- rhombohedral ordered Sc0.2In0.6Ga0.2N (R3m, no. 160): r2SCAN+rVV10 volume 14.4 Å³ per atom
- tetragonal Ti2NbAl5 (I4/mmm, no. 139), Zn-on-Al substitution (ZnAl) (next to 8 Al and 4 Nb), on 1 of 25 sublattice sites: DFT-HSE06 density of states within about 0.4 eV of the Fermi level 0.404 states/eV per atom
- tetragonal CaCuAl (I4/mmm, no. 139), neutral Al self-interstitial (Al_i), 30-atom supercell: MS-PBEl density of states within about 0.4 eV of the Fermi level 0.352 states/eV per atom
- tetragonal Y4AgIn(110) surface (P4/mmm, no. 123), 7.5 Å thick layer: DFT-PBEsol work function 3.22 eV
- tetragonal CdSiN2 (I-42d, no. 122), B-on-Si substitution (BSi), on 1 of 8 sublattice sites: mBEEF net spin moment of the cell 1 μB, largest spin moment on one atom 0.123 μB
- trigonal PdNi5 (P-3m1, no. 164): DFT-HSE06 density of states within about 0.4 eV of the Fermi level 0.341 states/eV per atom, spin polarisation near the Fermi level -30.01 %, largest spin moment on one atom 1.111 μB
- tetragonal Mg5Ta4 (I4/mmm, no. 139): DFT-PBEsol bulk modulus 82 GPa
- Zr2TiIr2In3 (Amm2): MACE-MPA-0 (machine-learned potential) (remark: without LO-TO splitting) top optical phonon 183 cm⁻¹